Simulation summary

compound	system	theory	smallest Cl–Ge–O valence angle [°]	maximum Cl-Ge-O angle [°]	bond angle ∠(O–Ge–O) [°]
gaseous GeCl3(acac)⁻	doublet, anion of: (acetylacetonato)trichlorogermane	ωB97X-D3(BJ)	86	176	94